Within rev-vdW-DF2, the band of the Si-O stretch of OH bonded to Si and Sn (one mode per cell) at the reacting site after the step Sn-O-H* + HfCl4 → Sn-O-HfCl3* + HCl (earlier: SnCl4 binds at O-H and loses Cl as HCl, then H2O replaces the grafted group's Cl with OH, releasing HCl (three times)) on α-cristobalite SiO$_{2}$(101) slab bearing 4.9 single silanols (≡Si-OH) per square nanometer of surface (1.6 nm² cell) (remark: the product may have lower forms) is found to have a d$_{avg}$ of the bonds involved in the stretching mode of 1.704 Å.